Task: estimate the hybrid DFT (HSE06) result for ZrRhNiGa [F-43m].
Answer: E_form -0.78 eV/atom

Task: estimate the DFT-LDA result for AlP [P42/mnm, tetragonal].
Answer: E_form -0.54 eV/atom
As measured, AlP (F-43m) has a formation enthalpy of -164.5 kJ/mol, or -0.8525 eV/atom (298 K, relative to white phosphorus).

Q: What does DFT (PBEsol) give for Rb2Ra2O3 [C2/m, monoclinic]?
A: The E_form is -1.76 eV/atom.

Q: What does hybrid DFT (HSE06) give for MgCuPtAl [F-43m, cubic] (remark: doubtful: it includes the strain energy of another functional's geometry)?
A: The E_form is -0.71 eV/atom.